formula	space group	system	functional	optical absorption threshold at 10 per micron [eV]	R at 589 nm [%]	RI at 589 nm	extinction coefficient k at 589 nm	RI at 193 nm	extinction coefficient k at 193 nm	observed
reidite (ZrSiO₄)	-	P = 4 GPa	HSE	6.317	10.29	1.945	0.000	2.429	0.228	ZrSiO4 (zircon, I41/amd) at ambient pressure: refractive index 1.95 (average value)
HgCd₂SnS₄	I4̄2m, no. 121	-	rMS-RPBEl	1.659	14.98	2.063	0.569	1.882	1.720	-
CoNaRb₂H₆	P3̄m1, no. 164	-	GGA-PBEsol	3.802	11.01	1.991	0.052	1.328	0.632	-
Zr₄Sr₄O₁₁	Amm2, no. 38	-	GGA-PBEsol	2.994	15.06	2.241	0.222	2.172	1.311	-
MoO3	Cc	-	TASK	3.796	18.57	2.515	0.000	1.072	1.436	MoO3 (Pnma): refractive index 2.3
ZnCu₂GeSe₄	Pmn2₁, no. 31	with the lattice vectors of Cu₂ZnSiSe₄	r²SCAN	1.750	29.84	3.235	0.713	2.288	1.965	-
CdI2-type SiS2	P-3m1	-	r²SCAN+D3(BJ)	4.092	22.74	2.823	0.000	3.607	1.880	-
AlAsSiS	P3m1, no. 156	+0.5% biaxial strain parallel to (0001)	RS-DDH	3.210	24.05	2.925	0.000	2.266	1.968	-
SnCd₃Si₂O₈	C2/m, no. 12	-	GGA-PBEsol	2.039	24.18	2.773	0.628	1.990	0.742	-
HfAg₂SeO₆	R3, no. 146	with the lattice vectors of Ag₂HfTeO₆	GGA-PBEsol	1.434	17.90	2.198	0.694	2.296	0.891	-
Nb₂Mg₃O₈	C2/m, no. 12	-3% [100] uniaxial strain	HSE	6.364	9.940	1.921	0.000	2.658	0.187	-
ZnMgC	P4̄3m, no. 215	-	mBJ	2.894	26.36	3.098	0.185	2.512	2.064	-